Simulation summary

ωB97X-D3(BJ) gives gaseous GaMe2(CH2SiMe3) (name: dimethyl(trimethylsilylmethyl)gallium) a zero point energy (ZPE) of 5.712 eV. r²SCAN+rVV10 predicts that the etch step (*O)(*Si)(*SiCl)SiCl + Cl2(g) → (*O)(*Si)SiCl2 + *SiCl2 (Cl2 breaking the Si-Si dimer bond; O inserted in one of its back bonds) on (2×1)-reconstructed Si(100) surface with each dimer atom capped by a single Cl (lateral cell size: 1.18 nm²) (remark: not checked against measurements; the molecule's second half may instead land elsewhere or escape) has a relative energy of the product (separated reactants = 0) of -2.37 eV. one-shot HSE06 on r²SCAN+rVV10 orbitals and geometries gives a free-standing wurtzite (P6_3mc) GaN(101̄0) slab with 6 cation layers (cell: 2×1, cell area: 33 Å², H₂O uptake: 3 per face per cell) (remark: not checked against measurements; some molecules are loosely bound and turn easily; sensitive to the arrangement of H; the k-mesh can miss a band edge) an E_vac − E_CBM(bulk) averaged over both faces of 3.72 eV. optB88-vdW//rev-vdW-DF2 gives CHC_ads on molybdenum (321) (remark: the same calculation in rev-vdW-DF2 missed its lab check) an energy of formation from CH₄(g) and H₂(g) of 1.23 eV.